Calculated properties

compound & case & functional & remark & result \\
\hline
bare copper(111) & reaction TiBr4 → TiBr3* + Br* at a full inhibitor layer of aniline (bound by aniline → C6H6N* + ½ H2; 5.4 per nm²), less one molecule per cell,, 1.48 nm² cell, gas at 10 Pa & transition-state theory on rev-vdW-DF2//r²SCAN+rVV10 & not checked against measurements; an inhibitor lifts off the surface, over an unknown barrier; from a constrained structure, not a true saddle; includes a rearrangement of the surface; the inhibitors move aside, over an unknown barrier; the top may be a constrained point on the way into the layer; with estimated vibrations & log10 of the rate constant of the reaction from the adsorbed state in s⁻¹ (400 °C) 5.5 \\
bare tungsten(110) & bis(diethylamino)silane adsorbed on a full inhibitor layer of aniline (bound by aniline → C6H6N* + ½ H2; 2.7 per nm²), less one molecule per cell,, 1.48 nm² cell & r²SCAN+rVV10 & - & shortest distance from the molecule's H to the surface's W 1.82 Å; shortest distance from the molecule's Si to the surface's W 2.55 Å; height of the precursor's Si above the undisturbed layer's top heavy atom -0.4 Å; net Bader charge of the adsorbed molecule -0.71 e \\
bare ruthenium(0001) & reaction NiCp2 → C10H9Ni* + H* (by C-H scission; NiCp2 = bis(cyclopentadienyl)nickel) at a full inhibitor layer of (dimethylamino)trimethylsilane (bound by SiMe3(NMe2) → SiC5H14N* + ½ H2; 1.9 per nm²), 1.57 nm² cell, gas at 10 Pa & transition-state theory on optB88-vdW//r²SCAN+rVV10 & not checked against measurements; assumes that the H is carried off; from a constrained structure, not a true saddle; the inhibitors move aside, over an unknown barrier; the top may be a constrained point on the way into the layer; with estimated vibrations & log10 of the net rate per site in s⁻¹, ignoring competing reactions (150 °C) -1.1; log10 of the net rate per site in s⁻¹, ignoring competing reactions (250 °C) -1.1; log10 of the net rate per site in s⁻¹, ignoring competing reactions (350 °C) -1.0 \\
amorphous Al$_2$O$_3$ surface with an OH density of 7.2 nm⁻² & bis(acetylacetonato)dioxomolybdenum adsorbed on a full inhibitor layer of acetylacetone (enol) (bound by Hacac + OH* → C5H7O2* + H2O; 3.6 per nm²), less one molecule per cell,, 1.11 nm² cell, gas at 10 Pa & transition-state theory on rev-vdW-DF2//r²SCAN+rVV10 & not checked against measurements; crowded by its periodic images; one patch of a glass that a learned potential made; the slab has a lower form; with estimated vibrations & log10 of the equilibrium fractional coverage by the intact molecule, ignoring reactions (250 °C) -6.4 \\
wurtzite CoO(0001) with 5.7 bridging OH per nm² (a model of native cobalt oxide) & reaction [C4H9O3P]H* + Ru(EtCp)2 → [C4H9O3P]Ru(EtCp)* + EtCpH (Ru(EtCp)2 = bis(ethylcyclopentadienyl)ruthenium) at a full inhibitor layer of butylphosphonic acid (bound by BuPO3H2 → PC4H10O3* + H*; 2.8 per nm²), 1.40 nm² cell & HSE06-D3(BJ)//r²SCAN+rVV10 & not checked against measurements & reaction energy (from the separated reactants to the adsorbed products) 0.65 eV \\
Ru(0001) surface covered by disordered RuO$_2$ with 3.8 OH/nm² (Ru native-oxide model) & reaction O-H* + Ru(EtCp)2 → O-Ru(EtCp)* + EtCpH (Ru(EtCp)2 = bis(ethylcyclopentadienyl)ruthenium) at a full inhibitor layer of aniline (bound by aniline + OH* → C6H6N* + H2O; 3.8 per nm²), less one molecule per cell,, 1.57 nm² cell, gas at 10 Pa & transition-state theory on r²SCAN+rVV10 & not checked against measurements; its electronic state is in doubt; one patch of a glass that a learned potential made; with estimated vibrations & log10 of the prefactor of the reaction from the adsorbed state in s⁻¹ (250 °C) 12.6; log10 of the rate constant of the reaction from the adsorbed state in s⁻¹ (250 °C) -9.4 \\
amorphous MoO3 with 4.1 OH per nm² (a model of molybdenum's native oxide) & reaction Ru(EtCp)2 → C14H17Ru* + H* (by C-H scission; Ru(EtCp)2 = bis(ethylcyclopentadienyl)ruthenium) at a full inhibitor layer of acetic acid (bound by AcOH + OH* → C2H3O2* + H2O; 4.1 per nm²), 1.46 nm² cell & r²SCAN+rVV10 & one patch of a glass that a learned potential made; other bonds change too; the reference layer relaxed to a lower form & Bader charge of the reacting C atom at the transition state 0.64 e; Bader charge of the reacting H atom at the transition state 0.26 e \\
β-Si3N4(0001) with 6.0 OH and 6.0 NH per nm², carrying the product of O-H* + Mo(PhEt)2 → O-Mo(PhEt)(PhEt·H)* & H2 adsorbed, 1.50 nm² cell & optB88-vdW//r²SCAN+rVV10 & not checked against measurements; the reference surface relaxed to a lower form; the slab has a lower form & molecular adsorption energy (negative if bound) -0.10 eV \\
TiN(100) (clean surface) & reaction Mo(CO)6 → Mo(CO)5* + CO* at a full inhibitor layer of acetylacetone (enol) (bound by Hacac → C5H7O2* + ½ H2; 3.4 per nm²), 1.78 nm² cell, gas at 10 Pa & transition-state theory on rev-vdW-DF2//r²SCAN+rVV10 & not checked against measurements; with estimated vibrations & log10 of the reverse rate constant in s⁻¹ (250 °C) 11.5 \\
amorphous SiO$_2$ surface with an OH density of 4.1 nm⁻² & MoCl5 adsorbed on a full inhibitor layer of (dimethylamino)dimethyl(3,3,3-trifluoropropyl)silane (bound by SiMe2(C2H4CF3)(NMe2) + H* → SiC5H10F3* + C2H7N; 2.1 per nm²), 1.45 nm² cell & transition-state theory on optB88-vdW//r²SCAN+rVV10 & not checked against measurements; one patch of a glass that a learned potential made; the slab has a lower form; with estimated vibrations & Arrhenius activation energy of molecular desorption (400 °C) 0.66 eV; log10 of the rate constant of molecular desorption in s⁻¹ (250 °C) 10.1; log10 of the rate constant of molecular desorption in s⁻¹ (400 °C) 11.6; log10 of the rate constant of molecular desorption in s⁻¹ (550 °C) 12.5 \\
Cu$_2$O(100) bearing 5.6 bridging OH per nm², as a model of copper's native oxide, with the product of WF$_6$ reacting at O-H* to give O-WF$_5$* and HF & reaction WF5* + H2 → WHF4* + HF, 1.43 nm² cell & r²SCAN+rVV10 & - & H-F distance at the transition state (a bond that the reaction forms) 1.10 Å; W-H distance at the transition state (a bond that the reaction forms) 1.84 Å; H-H distance at the transition state (a bond that the reaction breaks) 1.06 Å; W-F distance at the transition state (a bond that the reaction breaks) 2.29 Å; lower bound on the transition state's imaginary frequency 386 cm-1; zero-point correction to the transition-state energy (relative to the separated reactants) 0.13 eV \\
amorphous HfO$_2$ surface with an OH density of 6.7 nm⁻² & reaction O-H* + InCp → O-In* + CpH (InCp = (cyclopentadienyl)indium) at a full inhibitor layer of (dimethylamino)trimethylsilane (bound by SiMe3(NMe2) + H* → SiC3H9* + C2H7N; 2.5 per nm²), 1.19 nm² cell, gas at 10 Pa & transition-state theory on optB88-vdW//r²SCAN+rVV10 & not checked against measurements; one patch of a glass that a learned potential made; with estimated vibrations & log10 of the net rate per site in s⁻¹, ignoring competing reactions (150 °C) -2.9; log10 of the net rate per site in s⁻¹, ignoring competing reactions (250 °C) -2.3; log10 of the net rate per site in s⁻¹, ignoring competing reactions (350 °C) -1.8 \\
clean (010) surface of orthorhombic NiSi (Pnma, b < a and b < c) & tricarbonyl(trimethylenemethane)ruthenium adsorbed on a full inhibitor layer of butanethiol (bound by BuSH → C4H9S* + H*; 4.4 per nm²), less one molecule per cell,, 1.13 nm² cell & rev-vdW-DF2//r²SCAN+rVV10 & not checked against measurements; a better pose may have been missed; includes a rearrangement of the surface; the reference layer relaxed to a lower form; the slab has a lower form & molecular adsorption energy (negative if bound) -0.20 eV \\
W-terminated WC(0001), bare & reaction MoO2Cl2 → MoO2Cl* + Cl*, 0.88 nm² cell & RPBE//r²SCAN+rVV10 & not checked against measurements & reaction energy (from the separated reactants to the adsorbed products, with the surface annealed) -3.35 eV \\
bare molybdenum(110) & reaction [C3H4F3S]* + MoO2Cl2 → Cl* + [C3H4F3S]MoO2Cl at a full inhibitor layer of CF3C2H4SH (bound by CF3C2H4SH → C3H4SF3* + ½ H2; 5.9 per nm²), 1.54 nm² cell & r²SCAN+rVV10 & not checked against measurements & reaction energy (from the separated reactants to the separated products) 1.06 eV \\
bare platinum(111) & H2O adsorbed on a full inhibitor layer of bis(dimethylamino)dimethylsilane (bound by SiMe2(NMe2)2 → SiC6H17N2* + ½ H2; 1.2 per nm²), 1.67 nm² cell, gas at 10 Pa & transition-state theory on rev-vdW-DF2//r²SCAN+rVV10 & r2SCAN+rVV10 missed its lab check on layers' densities and losses & log10 of the equilibrium fractional coverage by the intact molecule, ignoring reactions (250 °C) -5.8 \\
bare rhodium(111) & reaction C4H9S* → C4H9* + S* at a full inhibitor layer of butanethiol (bound by BuSH → C4H9S* + ½ H2; 7.0 per nm²), 0.99 nm² cell & rev-vdW-DF2//r²SCAN+rVV10 & r2SCAN+rVV10 missed its lab check on layers' densities and losses; its electronic state is in doubt; r2SCAN+rVV10's magnetism here may be an artefact; the products may lie far above their lowest places & reaction energy (to the adsorbed products) 1.29 eV \\
H-terminated Si$_{0.5}$Ge$_{0.5}$(100)(2×1) (one H per dimer atom) vs. amorphous SiO$_2$ with 4.1 OH/nm² & initial uptake of (tert-butyl)phosphine with no inhibitor, precursor at 10 Pa & transition-state theory on rev-vdW-DF2//r²SCAN+rVV10 (no better than guessing on published processes) & this method missed its lab check on sticking probabilities; first steps on ideal surfaces, not a film's selectivity; one patch of a glass that a learned potential made; the limits are for a further step that takes 1 s or no time; the slab has a lower form; this approach missed its lab check on selectivity; uptake on SiO2 may be too low & lower limit of log10 of the uptake rate on H-terminated SiGe over that on SiO2 (400 °C) 3.1; lower limit of log10 of the uptake rate on H-terminated SiGe over that on SiO2 (500 °C) 2.9; lower limit of log10 of the uptake rate on H-terminated SiGe over that on SiO2 (600 °C) 2.7; upper limit of log10 of the uptake rate on H-terminated SiGe over that on SiO2 (400 °C) 11.4; upper limit of log10 of the uptake rate on H-terminated SiGe over that on SiO2 (500 °C) 10.1; upper limit of log10 of the uptake rate on H-terminated SiGe over that on SiO2 (600 °C) 9.1 \\
amorphous TiO$_2$ at a coverage of 4.1 OH/nm² after conversion of one O-H* site to O-Mo(NᵗBu)₂(NMe₂)* by Mo(NᵗBu)₂(NMe₂)₂ with release of HNMe₂ & reaction Mo(NtBu)2(NMe2)* + H2 → MoH(NtBu)(NHtBu)(NMe2)* (with further changes of bonds), 1.46 nm² cell, gas at 10 Pa & transition-state theory on HSE06-D3(BJ)//r²SCAN+rVV10 & not checked against measurements; one patch of a glass that a learned potential made; other bonds change too; the precursor's own reaction is doubtful; with estimated vibrations & log10 of the rate constant of the reaction from the adsorbed state in s⁻¹ (250 °C) 7.5 \\
Si(100)-(2×1) surface with one NH$_2$ and one H per dimer and all NH$_2$ groups aligned on one side of the row & reaction Ru(tmm)(CO)3 → Ru(tmm)(CO)2* + CO (Ru(tmm)(CO)3 = tricarbonyl(trimethylenemethane)ruthenium), 1.18 nm² cell, gas at 10 Pa & transition-state theory on ωB97M-V//r²SCAN+rVV10 & r2SCAN+rVV10 missed its lab check on sticking probabilities & Arrhenius activation energy of the reaction from the adsorbed state (250 °C) 1.65 eV; log10 of the rate constant of the reaction from the adsorbed state in s⁻¹ (250 °C) -2.7; log10 of the reverse rate constant in s⁻¹ (250 °C) 2.7; log10 of the reaction probability per collision (250 °C) -15.6 \\
dimerized (100) face of Si$_{0.5}$Ge$_{0.5}$ (2×1 reconstruction, every dimer atom singly H-terminated) & MoCl5 adsorbed, 1.22 nm² cell & r²SCAN+rVV10 & one random arrangement of the alloy & change in the cell's dipole moment on adsorption (positive if its positive end points outward) -0.40 e Å; zero-point correction to the adsorption energy 0.00 eV; harmonic entropy of adsorption (250 °C, 1 bar) -166 J/(mol K) \\
bare C54-TiSi2(001) & reaction C4H10O3P* + H2 → BuPO3H2 + H* at a full inhibitor layer of butylphosphonic acid (bound by BuPO3H2 → PC4H10O3* + H*; 3.8 per nm²), 1.57 nm² cell & RPBE//r²SCAN+rVV10 & r2SCAN+rVV10 missed its lab check on layers' densities and losses; a higher saddle may lie on the way; the slab has a lower form & activation barrier (from the adsorbed state) 0.47 eV; transition-state energy (relative to the separated reactants) 0.63 eV \\
bare Ir(111) & MoO2Cl2 adsorbed on a full inhibitor layer of aniline (bound by aniline → aniline*; 1.3 per nm²), 1.59 nm² cell & r²SCAN+rVV10 & - & shortest distance from the molecule's Cl to the surface's Ir 2.49 Å; shortest distance from the molecule's O to the surface's Ir 2.12 Å; shortest distance from the molecule's Mo to the surface's Ir 2.38 Å; height of the precursor's Mo above the undisturbed layer's top heavy atom 0.1 Å; net Bader charge of the adsorbed molecule -0.83 e \\